First-principles data

| crystal | symmetry | case | theory | remark | result |
|---|---|---|---|---|---|
| α-quartz GeO2 | P3121 | Al on Ge's site next to F on O's site, charge 0, atom: Al with 3 O at 1.70 to 1.72 Å and 1 F at 1.87 Å, part of the defect | HSE06 ΔSCF on r2SCAN geometries | such values missed their lab check, which had only other elements | Al 2p core-level binding energy shift relative to substitutional Al on the Ge site in charge state -1 1.70 eV |
| bilayer of a-Al2O3 on top of a-SiO2 | - | Al atom (bonded to 4 O at 1.76 to 1.81 Å; 2.6 Å from the defect's centre; 3.3 Å into the amorphous Al2O3 from the interface) at an O vacancy (charge +2; 5.2 Å into the amorphous Al2O3 from the interface) in a stack | HSE06 ΔSCF | atoms' shifts narrowly missed their lab check; one small model of the interface; includes a wider rearrangement of the stack; the frozen core made Al's shifts 12% off in test molecules | Al 2p binding energy shift with respect to the same atom without the defect 0.47 eV |
| wurtzite aluminium nitride | - | Ca–vacancy defect pair (Ca_Al–v_N), charge 0, atom: Al with 3 N at 1.85 to 1.90 Å, 1.9 Å from the defect | r2SCAN ΔSCF | such values missed their lab check, which had only other elements | Al 2p XPS chemical shift relative to the defect-free host 0.08 eV; initial-state Al 2p binding-energy shift with respect to the pristine crystal 0.54 eV; final-state term of the Al 2p CLS (referenced to the defect-free bulk) -0.46 eV |
| α-quartz silicon(IV) oxide | P3_221 | Al–S defect pair (Al_Si–S_O), charge +3, atom: Al with 4 O at 1.65 to 1.89 Å, part of the defect | PBEsol ΔSCF on r2SCAN geometries | such values missed their lab check, which had only other elements | Al 2p core-level binding energy shift relative to substitutional Al on the Si site in charge state -1 6.27 eV |
| bilayer of a-HfO2 on top of a-Al2O3 | - | Al atom (bonded to 5 O at 1.78 to 1.98 Å; 6.4 Å from the defect's centre; 2.1 Å into the amorphous Al2O3 from the interface) at interstitial H (charge -1; 2.3 Å into the amorphous HfO2 from the interface) in a stack | HSE06 ΔSCF | atoms' shifts narrowly missed their lab check; one small model of the interface; the frozen core made Al's shifts 12% off in test molecules | Al 2p BE shift (reference: mean peak position inside the amorphous Al2O3, defect absent) 0.02 eV |
| bixbyite yttrium sesquioxide | - | Al–O defect pair (Al_Y–O_i), charge 0, on the Y site with 6 O at 2.25 to 2.33 Å, atom: Al with 5 O at 1.83 to 2.09 Å, part of the defect | r2SCAN ΔSCF | such values missed their lab check, which had only other elements | Al 2p core-level binding energy shift relative to substitutional Al on the Y site in charge state 0 0.13 eV; initial-state contribution to the Al 2p core-level shift relative to substitutional Al on the Y site in charge state 0 0.17 eV; final-state relaxation contribution to the Al 2p BE shift (reference: Al on the Y sublattice at charge 0) -0.04 eV |
| m-hafnium(IV) oxide | - | Al–Lu defect pair (Al_Hf–Lu_Hf), charge -2, atom: Al with 6 O at 1.86 to 2.11 Å, part of the defect | r2SCAN ΔSCF | such values missed their lab check, which had only other elements | Al 2p core-level binding energy shift relative to substitutional Al on the Hf site in charge state -1 -0.37 eV; initial-state contribution to the Al 2p core-level shift relative to substitutional Al on the Hf site in charge state -1 -0.38 eV; final-state relaxation contribution to the Al 2p BE shift (reference: Al on the Hf sublattice at charge -1) 0.01 eV |
| cubic aluminium arsenide | - | Be on the Al site, charge -1, atom: Al with 4 As at 2.45 to 2.48 Å, 4.0 Å from the defect | r2SCAN ΔSCF | such values missed their lab check, which had only other elements; one k-point can split like atoms by about 0.3 eV | Al 2p XPS chemical shift relative to the defect-free host -0.36 eV; initial-state Al 2p binding-energy shift with respect to the pristine crystal -0.35 eV; final-state term of the Al 2p CLS (referenced to the defect-free bulk) -0.01 eV |
| non-crystalline Al2O3 on (001)-oriented In2O3 in the bixbyite structure | - | Al atom (bonded to 4 O at 1.72 to 1.90 Å and 1 Cl at 2.43 Å; bonded to the added Cl; 0.8 Å into the amorphous Al2O3 from the interface) at an O vacancy with added Cl (charge +1; 2.1 Å into the amorphous Al2O3 from the interface) in a stack | HSE06 ΔSCF | atoms' shifts narrowly missed their lab check; one small model of the interface; includes a wider rearrangement of the stack; the frozen core made Al's shifts 12% off in test molecules | Al 2p BE shift (reference: mean peak position inside the amorphous Al2O3, defect absent) -0.47 eV |
| TiN(001)/a-Al2O3/TiN(001) stack | - | Al atom (bonded to 5 O at 1.82 to 2.11 Å and 1 N at 2.00 Å; bonded to the added O; 2.0 Å into the amorphous Al2O3 from the electrode's outer plane) at interstitial O (1.9 Å into the amorphous Al2O3 from the electrode's outer plane) in a stack | r2SCAN ΔSCF | atoms' shifts narrowly missed their lab check; one small model of the interface; the stack has a lower, rebuilt form; includes a wider rearrangement of the stack; the frozen core made Al's shifts 12% off in test molecules | Al 2p binding energy shift with respect to the same atom without the defect -0.52 eV |
| amorphous Al2O3 on amorphous InGaZnO4 | - | Al atom (bonded to 3 O at 1.72 to 1.87 Å and 1 N at 1.82 Å; bonded to the added N; 2.0 Å into the amorphous Al2O3 from the interface) at an O vacancy with added N (charge -1; 1.8 Å into the amorphous Al2O3 from the interface) in a stack | PBEsol ΔSCF on HSE06 geometries | atoms' shifts narrowly missed their lab check; one small model of the interface; the frozen core made Al's shifts 12% off in test molecules | Al 2p BE shift (reference: mean peak position inside the amorphous Al2O3, defect absent) -1.11 eV; initial-state term of the Al 2p XPS chemical shift, measured from the mean peak position within the amorphous Al2O3 layer of the model without the defect -0.95 eV; final-state contribution to the Al 2p core-level shift relative to the mean line inside defect-free amorphous Al2O3 -0.16 eV |
| monoclinic zirconium(IV) oxide | P2_1/c | Al–Ga defect pair (Al_Zr–Ga_Zr), charge -2, atom: Al with 6 O at 1.87 to 2.24 Å, part of the defect | r2SCAN ΔSCF | such values missed their lab check, which had only other elements | Al 2p core-level binding energy shift relative to substitutional Al on the Zr site in charge state -1 -0.39 eV; initial-state contribution to the Al 2p core-level shift relative to substitutional Al on the Zr site in charge state -1 -0.42 eV; final-state relaxation contribution to the Al 2p BE shift (reference: Al on the Zr sublattice at charge -1) 0.03 eV |
| zircon (ZrSiO4) | - | Al–F defect pair (Al_Si–F_O), charge 0, atom: Al with 3 O at 1.70 Å and 1 F at 1.76 Å, part of the defect | HSE06 ΔSCF on r2SCAN geometries | such values missed their lab check, which had only other elements | Al 2p core-level binding energy shift relative to substitutional Al on the Si site in charge state -1 1.16 eV |
| Al2O3 on 4H-SiC(0001) | - | Al atom (bonded to 3 O at 1.77 to 2.17 Å and 1 C at 1.91 Å; 2.1 Å from the defect's centre; 0.9 Å into the amorphous Al2O3 from the interface at the C face (000-1) of 4H-SiC) at an O vacancy (charge +2; 1.8 Å into the amorphous Al2O3 from the interface at the C face (000-1) of 4H-SiC) in a stack | PBEsol ΔSCF on HSE06 geometries | atoms' shifts narrowly missed their lab check; one small model of the interface; includes a wider rearrangement of the stack; atoms move off their sites; the frozen core made Al's shifts 12% off in test molecules | Al 2p BE shift (reference: mean peak position inside the amorphous Al2O3, defect absent) 0.50 eV; initial-state term of the Al 2p XPS chemical shift, measured from the mean peak position within the amorphous Al2O3 layer of the model without the defect 1.24 eV; final-state contribution to the Al 2p core-level shift relative to the mean line inside defect-free amorphous Al2O3 -0.74 eV |
| Al2O3 on the cation-terminated In0.5Ga0.5As(001) surface | - | Al atom (bonded to 4 O at 1.71 to 1.80 Å; 1.8 Å from the defect's centre; 1.8 Å into the amorphous Al2O3 from the interface) at an O vacancy (charge 0; at the interface) in a stack | r2SCAN ΔSCF on HSE06 geometries | atoms' shifts narrowly missed their lab check; one small model of the interface; the alloy is an ordered stand-in; includes a wider rearrangement of the stack; its carriers may lie in a trap of the stack's own; atoms move off their sites; the frozen core made Al's shifts 12% off in test molecules | Al 2p binding energy shift with respect to the same atom without the defect 0.62 eV |
| TaN(001)/a-Al2O3/TaN(001) stack | - | Al atom (bonded to 5 O at 1.82 to 2.05 Å; 3.1 Å into the amorphous Al2O3 from the electrode's outer plane) in a stack | r2SCAN ΔSCF | atoms' shifts narrowly missed their lab check; one small model of the interface; the stack has a lower, rebuilt form; the shift's zero is unsure by a few tenths of an eV; the frozen core made Al's shifts 12% off in test molecules | Al 2p binding energy shift relative to the average in amorphous Al2O3 at 3 to 5.5 Å from the metal 0.41 eV |